When a Br-for-O substitution (site 1 of 3) in a sheet of As1 O2 (site fraction 1/16) is calculated with r²SCAN, the lattice parameter a is 4.867 Å, the length of lattice vector b is 7.924 Å, the thickness between the outermost atoms is 7.834 Å, the average distance from the dopant site to its 2 nearest neighbors is 3.044 Å and the per-atom area change ΔA/A_0 is 0.259 %.
We ran PBEsol on the (100) surface of Ga1 In2 N5 Sc2 (space group No. 12) (4.6 Å slab) and found that its specific surface energy is 2.46 J/m².
We ran rVV10 on a free-standing 2D crystal of I2 Mg1 (space group No. 156) (thickness of 2 layers) and found that its CBM depth below vacuum is 3.10 eV.
We ran r²SCAN on a Ge-for-P substitution (next to 3 Al and 1 In) in Al5 In1 P6 (space group No. 21) (site fraction 1/12) and found that its lattice parameter a is 5.523 Å, its length of lattice vector b is 16.91 Å, its cell parameter along the c axis is 5.526 Å, its average distance from the dopant site to its 4 nearest neighbors is 2.492 Å and its lattice volume change on a per-atom basis is 1.204 %.